First-principles data

MACE-MPA-0 (machine-learned potential) predicts that Ni6In2BiSb (Pmm2) has a ΔH_f of -0.04 eV/atom.